First-principles data

hydroxylated β-Ga₂O₃(010) surface with 5.8 terminal and 5.8 bridging OH groups per nm², C atom (in C4H10GaO3; bonded to 2 H, C and Ga; C-C 1.54 Å, C-Ga 1.97 Å) of the adsorbed product of the step O-GaEt2* + O3 → O-GaEt(CH2CH2-OOOH)* (earlier: GaEt3 binds at O-H and loses Et as C2H6), at a coverage of 0.73/nm² by HSE06 ΔSCF on r2SCAN+rVV10 geometries (remark: not checked against measurements; the product may have lower forms) → ΔBE(C 1s) relative to C bonded to 2 H, C and Ga in gaseous GaEt3 -0.92 eV
bare Si(111), with adatoms and rest atoms (2×2), C atom (in CH3; bonded to 3 H, and to Si of the surface) of reacted AlMe3 (split into C2H6Al (on Si) and CH3 (on Si)), coverage 0.65 per nm² by PBEsol ΔSCF on r2SCAN+rVV10 geometries (remark: not checked against measurements; the real surface's full reconstruction is left out; other products may be lower) → C 1s XPS chemical shift vs. gas-phase Al(CH3)3 (its C bonded to 3 H and Al) -0.94 eV
GaN(10-10) with coadsorbed NH₂ and H, one on each first-layer Ga and N atom, respectively, C atom (in C2H6Ga; bonded to 3 H and Ga; one of 2 alike) of the adsorbed product of the step N-H* + GaMe3 → N-GaMe2* + CH4, at a coverage of 1.01/nm² by r2SCAN ΔSCF on r2SCAN+rVV10 geometries (remark: not checked against measurements; the product may have lower forms) → C 1s XPS chemical shift vs. gas-phase Ga(CH3)3 (C bonded to 3 H and Ga) -1.62 eV, initial-state effect on the C 1s BE shift relative to the C atom bonded to 3 H and Ga in GaMe3 vapor -0.20 eV, relaxation part of the C 1s core-level binding-energy shift relative to C with 3 H and Ga neighbors in isolated gas-phase GaMe3 -1.42 eV
bare Co(0001), C atom (bonded to H, 2 C and Co; one of 2 alike) of intact adsorbed CoCp2, coverage 1.19 per nm² by r2SCAN ΔSCF on r2SCAN+rVV10 geometries (remark: not checked against measurements; partly dissociated, with a bond stretched by over 18%; at best metastable, as a reacted form is lower) → E_B(C 1s) + Φ(adsorbate-free surface) − E_B(C 1s of C bonded to 4 H in gas-phase CH₄) -1.74 eV, carbon 1s chemical shift (initial-state part, relative to carbon bonded to 4 H in CH₄ vapour, after adding the work function of the surface without adsorbates) 2.21 eV, final-state (FS) term of the C 1s CLS (ref. C bound to 4 H in CH₄ gas, adsorbate-free surface WF added) -3.95 eV
bare (110) face of RuAl, C atom (bonded to 3 H and Si; one of 3 alike) of intact adsorbed SiMe3(NMe2), at a coverage of 1.00/nm² by RPBE ΔSCF on r2SCAN+rVV10 geometries (remark: not checked against measurements; the hole is probably overscreened in this small cell; a charge-transfer final state, so the main line may lie higher) → core-level C 1s binding-energy shift (relative to C bonded to 3 H and Si in gaseous SiMe3(NMe2), after adding the adsorbate-free surface's work function) 0.02 eV
chlorinated rutile TiO2(110), with 2.6 terminal Cl and 2.6 bridging Cl per nm², C atom (bonded to H and 2 O) of intact adsorbed HCOOH, at a coverage of 0.87/nm² by HSE06 ΔSCF on r2SCAN+rVV10 geometries (remark: not checked against measurements; less sure, as electrons probably drifted into a level that the hole pulls down) → C 1s core-level shift relative to C bonded to H and 2 O in gas-phase HCOOH -0.06 eV
bare Si0.5Ge0.5(100), with buckled dimers (p(2×2)), C atom (bonded to 2 C and N) of intact adsorbed aniline, coverage 0.82 per nm² by PBEsol ΔSCF on r2SCAN+rVV10 geometries (remark: not checked against measurements; one random arrangement of the alloy; less sure, as electrons probably drifted into a level that the hole pulls down) → C 1s core-level shift relative to C bonded to N and 2 C in gas-phase aniline -0.09 eV
bare Mo(110), C atom (in C6H5S; bonded to H and 2 C, and to Mo of the surface; C-C 1.43 to 1.46 Å, C-surface Mo 2.23 Å; one of 2 alike) of reacted PhSH (split into C6H5S (on Mo) and H (on Mo)), coverage 0.89 per nm² by RPBE ΔSCF on r2SCAN+rVV10 geometries (remark: not checked against measurements; other products may be lower) → core-level C 1s binding-energy shift (relative to C bonded to H and 2 C in gaseous PhSH, C-C 1.39 Å, the higher in binding energy of 2 such, after adding the adsorbate-free surface's work function) -1.78 eV
bare Ti(0001) slab, C atom (in C5HF4O2; bonded to 2 C and O, and to Ti of the surface) of reacted hexafluoroacetylacetone (enol) (split into C5HF4O2 (on Ti), 2 × F (on Ti) and H (on Ti)), at a coverage of 0.84/nm² by r2SCAN ΔSCF on r2SCAN+rVV10 geometries (remark: not checked against measurements; other products may be lower) → core-level C 1s binding-energy shift (relative to C bonded to O and 2 C in gaseous Hhfac, 1.23, 1.43 and 1.54 Å from its heavy neighbours, after adding the adsorbate-free surface's work function) -3.43 eV, initial-state part of the C 1s shift (relative to C bonded to O and 2 C in gaseous Hhfac, 1.23, 1.43 and 1.54 Å from its heavy neighbours, after adding the adsorbate-free surface's work function) -0.73 eV, final-state (screening) part of the C 1s shift (relative to C bonded to O and 2 C in gaseous Hhfac, 1.23, 1.43 and 1.54 Å from its heavy neighbours, after adding the adsorbate-free surface's work function) -2.70 eV
SiO₂-covered 4H-SiC(11-20), C atom (bonded to 4 Si at 1.86 to 1.90 Å; 3.2 Å from the defect's centre; 6.8 Å into the 4H-SiC from the other interface) at Si on C's site (charge 0; 6.8 Å into the 4H-SiC from the interface) in a stack by HSE06 ΔSCF (remark: atoms' shifts narrowly missed their lab check; one small model of the interface) → C 1s core-level shift relative to the same atom in the defect-free structure -0.04 eV
α-cristobalite SiO₂ (101) with silanol number α_OH = 4.9 nm⁻² (single silanols), C atom (bonded to 2 H, O and C; one of 4 alike) of intact adsorbed Ti(OEt)4, at a coverage of 0.61/nm² by r2SCAN ΔSCF on r2SCAN+rVV10 geometries (remark: not checked against measurements) → core-level C 1s binding-energy shift (relative to C bonded to 2 H, O and C in gaseous Ti(OEt)4) -0.38 eV, initial-state part of the C 1s shift (relative to C bonded to 2 H, O and C in gaseous Ti(OEt)4) 0.35 eV
bare hexagonal La₂O₃(0001) surface, C atom (bonded to 3 H and N; one of 4 alike) of intact adsorbed SiMe2(NMe2)2, at a coverage of 0.83/nm² by HSE06 ΔSCF on r2SCAN+rVV10 geometries (remark: not checked against measurements; a little less sure, as it converged slowly) → C 1s core-level shift with respect to C bound to 3 H and N in gaseous bis(dimethylamino)dimethylsilane -1.28 eV